DFT results

Compound & Symmetry & Theory & Result \\
\hline
tantalum oxide Ta₂O₅ & #8 & r²SCAN & elastic stiffness constant C46 6.6 GPa \\
NaPb2MnF11 & C2/m & HSE & calculated band-gap energy 1.44 eV \\
Li₄SiO₄ & #63 & HSE & calculated smallest direct band-gap energy Eg,dir 7.35 eV; calculated band gap with SOC 7.35 eV \\
vanadium chromium phosphide VCrP & #189 & r²SCAN & absolute value of eQV_zz/h at the chromium nucleus 10.4 MHz; highest ν_NQR(Cr) 5.23 MHz \\
silver copper scandium fluoride AgCuScF₆ & #15 & r²SCAN & total magnetic moment per atom 0.00 μ_B/atom \\
magnesium gallium silicide Mg₄GaSi₃ & #25 & r²SCAN & real relative permittivity (n² − k²) at 633 nm 14; imaginary part of the dielectric function at 633 nm 14 \\
thorium silicide ThSi₂ & #191 & r²SCAN & optical absorption per unit volume of a small spherical particle in water between 400 and 700 nm 14 μm²/μm³; optical absorption per unit volume of a small spherical particle in water between 700 and 1350 nm 3.8 μm²/μm³ \\
C₇H₇NO₆Sr & #2 & r2SCAN+rVV10 & elastic stiffness constant C45 10.6 GPa; elastic stiffness constant C46 7.8 GPa; elastic stiffness constant C56 2.8 GPa \\